First-principles data

r2SCAN+rVV10 run on PbIn2PaCl8 (space group P2/m) finished: Pa–Cl nearest-neighbor distance = 2.60 angstrom, Pb–Cl nearest-neighbor distance = 2.84 angstrom, In–Cl nearest-neighbor distance = 2.93 angstrom
r2SCAN meta-GGA run on PtGeTe (space group Pbca) finished: Pt–Ge nearest-neighbor distance = 2.48 angstrom, Ge–Te nearest-neighbor distance = 2.68 angstrom